Ru2Pt3 (R-3m), Au substituting for Pt (next to 12 Pt), 1 in 21 by hybrid DFT (HSE06) -> DOS within ~0.4 eV of EF 0.798 states/eV per atom
Ba6PdN (R-3), C substituting for N, 1 in 4 by HSEsol -> DOS within ~0.4 eV of EF 0.802 states/eV per atom
Rh₅Ir₃ (Pmm2) by DFT (PBEsol) -> DOS within ~0.4 eV of EF 1.150 states/eV per atom
Al₃Cu₃Ti₂ (Pmmm), mercury atom occupying an aluminum lattice site (site 2 of 3), 1 in 12 by HISS -> DOS within ~0.4 eV of EF 0.532 states/eV per atom
Ta₇Ge (Fmmm) by BEEF-vdW -> DOS within ~0.4 eV of EF 0.959 states/eV per atom
Ti7FeCo5 (Cm) by DFT (PBEsol) -> DOS within ~0.4 eV of EF 1.158 states/eV per atom, electron spin polarization in an energy window around EF -2.15 %, mixing energy relative to Ti₇Co₆ and Ti₇Fe₆ in the R-3m structure 6.469 meV/atom
Au₂Mg₄Ca (P4₂/mnm) by v2-sregTM -> DOS within ~0.4 eV of EF 0.418 states/eV per atom
V₆SiC₃ (P2₁/m), neutral vanadium vacancy defect (site 3 of 6), 40-atom cell by OFR2 -> DOS within ~0.4 eV of EF 0.614 states/eV per atom